First-principles data

At the r²SCAN level, rhombohedral MnZnO$_3$ (R32, No. 155) ((0001) biaxial strain, ε = -3%) shows a net magnetic moment of 0.00 μB per atom. At the PET-OMat-S (machine-learned potential) level, monoclinic ordered Sn$_{0.1}$Si$_{0.9}$ (Cm, No. 8) shows a bulk modulus of 79 GPa. According to PBEsol, ζ-FeZn$_{13}$ ((001) biaxial strain, ε = +0.5%) (remark: doubtful) has an energy relative to the unstrained cell of 0.355 meV/atom. According to optB86b-vdW, orthorhombic ZrGe$_2$SiO$_8$ (Cmm2, No. 35) (remark: doubtful: it includes the strain energy of another functional's geometry) has a formation energy of -2.43 eV per atom. At the PBEsol level, orthorhombic FePtNi$_2$ (Pmm2, No. 25) shows a formation energy of -0.08 eV per atom. At the r²SCAN level, triclinic In$_4$Al$_2$As$_5$Sb (P1, No. 1) shows a calculated band gap of 0.17 eV. According to r²SCAN, Ta3Mg (Pm-3n) has a density of states within about 0.2 eV of the Fermi level of 1.191 states/eV per atom. At the PBE level, tetragonal CuMnSb (I$\bar{4}$m2, No. 119) (uniaxially strained by +1% along [110]) shows a volume of 18.9 Å³ per atom. According to PBE+D3, cubic MgLu$_2$S$_4$ (Fd$\bar{3}$m, No. 227) (relaxed from Fd-3m) (remark: doubtful: it includes the strain energy of another functional's geometry) has a formation energy of -2.01 eV per atom. According to HSE06@PBE, rhombohedral Li$_2$TaNbO$_6$ (R3, No. 146) (ε$_{biax}$ = +2% in the (0001) plane, all other strains zero) has a calculated band gap of 5.37 eV. At the PBE level, Fe2Pd3Ag3 (P4mm) shows a formation energy of 0.11 eV per atom. At the PBEsol level, monoclinic ScGaAl$_2$N$_4$ (P2/m, No. 10) shows a calculated smallest direct gap of 1.766 eV. According to PBE+D3(BJ), trigonal ordered ZrS$_{1.5}$Se$_{0.5}$ (P3m1, No. 156) (external pressure of 1 GPa) has a volume of 22.2 Å³ per atom. At the PBEsol level, ReTe2 (P-3m1) shows a density of states at the Fermi level of 0.575 states/eV per atom, a mean Fermi velocity of 3.627 10⁵ m/s, a spin polarisation near the Fermi level of 87.70 % and a largest spin moment on one atom of 0.929 μB. According to SevenNet-l3i5 (machine-learned potential), monoclinic PtRuGeSi (Pm, No. 6) has a formation energy of -0.53 eV per atom. At the PET-MAD-S 1.6 (machine-learned potential) level, Lu6ZnPbC2 (P4/mmm) shows a bulk modulus of 93 GPa. According to SevenNet-l3i5 (machine-learned potential), hexagonal Zr$_2$Ta$_3$NbN$_6$ (P$\bar{6}$m2, No. 187) (remark: without LO-TO splitting) has a highest zone-center phonon frequency of 707 cm⁻¹. According to PBE, rhombohedral Fe$_4$Mn (R$\bar{3}$m, No. 166) (external pressure of 4.5 GPa) has a net magnetic moment of 0.76 μB per atom. At the r²SCAN level, TaGeSi (Fdd2) (+1% uniaxial strain along [100]) shows a volume of 15.5 Å³ per atom. At the GW (G₀W₀@LDA) level, tetragonal BaCaF$_2$Cl$_2$ (P4mm, No. 99) (uniaxially strained by +1.6% along [001]) shows a calculated smallest direct gap of 7.847 eV. At the PBEsol level, ε1-copper germanide (Pmmn, No. 59) ([001]–[100] shear strain: +3.6%) shows a density of states within about 0.2 eV of the Fermi level of 0.273 states/eV per atom, an energy relative to the unstrained cell of 2.781 meV/atom and a shear stress of 1.914 GPa. According to PBE, RuPd (P4/mmm) has a density of 11.89 g/cm³, a mean distance to the nearest neighbour of 2.708 Å, a lattice constant a of 2.708 Å, a lattice constant c of 3.951 Å and a mean distance from the Ru site to its 12 nearest neighbours of 2.737 Å. According to TPSS, rhombohedral Zn$_7$S$_4$Se$_3$ (R3m, No. 160) has a calculated band gap of 1.70 eV. According to MS2, trigonal HgSnNAs (P3m1, No. 156) (remark: doubtful: it includes the strain energy of another functional's geometry) has a formation energy of 0.49 eV per atom.